DFT results

formula  method  remark  Ga interstitial(cy) migration barrier along [1-20] [eV]
Ga diffusion along the Σ5 (210)[001] symmetric tilt grain boundary in fcc Cu  RPBE  the same calculation in r2SCAN missed its lab check; may depend on the cell's width  0.83